gaseous Hf(NMe2)3(OH), name: tris(dimethylamido)(hydroxo)hafnium | binary-encounter-Bethe (BEB) theory on Hartree-Fock orbitals with an ωB97M-V threshold (remark: not checked against measurements; Hartree-Fock's electronic state may differ from DFT's) | Maxwellian electron-impact ionization rate coefficient at Te = 2 eV: 9.6e-16 m³/s | Maxwellian electron-impact ionization rate coefficient at Te = 3 eV: 6.4e-15 m³/s | Maxwellian electron-impact ionization rate coefficient at Te = 5 eV: 3.8e-14 m³/s | Maxwellian electron-impact ionization rate coefficient at Te = 10 eV: 1.9e-13 m³/s
gaseous IrF3, name: iridium trifluoride | binary-encounter-Bethe (BEB) theory on Hartree-Fock orbitals with an ωB97M-V threshold (remark: not checked against measurements; Hartree-Fock's electronic state may differ from DFT's) | Maxwellian electron-impact ionization rate coefficient at Te = 2 eV: 3.6e-17 m³/s | Maxwellian electron-impact ionization rate coefficient at Te = 3 eV: 4.4e-16 m³/s | Maxwellian electron-impact ionization rate coefficient at Te = 5 eV: 4.2e-15 m³/s | Maxwellian electron-impact ionization rate coefficient at Te = 10 eV: 3.1e-14 m³/s